Calculations on FeTi2Si2 in P4/mbm with DFT (PBEsol) yield a D(E) averaged from about 0.2 eV below to about 0.2 eV above E_F of 0.619 states/eV per atom, a spin polarization P close to the Fermi level of -11.69 %, a largest local spin magnetic moment μ_spin of 0.907 Bohr magnetons, an E_MCA (positive: easy axis, negative: easy plane) of -0.012 meV per atom, a magnetocrystalline anisotropy energy per unit volume (positive values favor an easy axis) of -0.141 MJ/m³ and a μ_orb of the most magnetic element of 0.015 Bohr magnetons.
Calculations on NbCo3Ti2 in P4/mmm with MS2 yield a D(E) averaged from about 0.2 eV below to about 0.2 eV above E_F of 0.876 states/eV per atom.
With DFT (PBEsol), we obtain for RuCo2GeSi2 in Amm2 a D(E) averaged from about 0.2 eV below to about 0.2 eV above E_F of 0.609 states/eV per atom, a spin polarization P close to the Fermi level of -30.17 % and a largest local spin magnetic moment μ_spin of 0.673 Bohr magnetons.
Calculations on HfTaV2Ge2 in P4mm with MS-B86bl yield a D(E) averaged from about 0.2 eV below to about 0.2 eV above E_F of 0.363 states/eV per atom.
Calculations on Ta4Zr in I4/m with DFT (r2SCAN) yield a D(E) averaged from about 0.2 eV below to about 0.2 eV above E_F of 1.319 states/eV per atom.
With WC, we obtain for Mg4CuPdGe2 in P-6m2 (under uniaxial strain of +2% in the [1-100] direction, other dimensions fixed) a D(E) averaged from about 0.2 eV below to about 0.2 eV above E_F of 0.349 states/eV per atom.
Calculations on La4Sn2O in I4/mmm with DFT (r2SCAN) (remark: doubtful: the average over energy may be far from the value at the Fermi level itself, and can even change the other way) yield a D(E) averaged from about 0.2 eV below to about 0.2 eV above E_F of 1.154 states/eV per atom.
With DFT (LDA), we obtain for CuIrI6 in C2/m a D(E) averaged from about 0.2 eV below to about 0.2 eV above E_F of 0.809 states/eV per atom.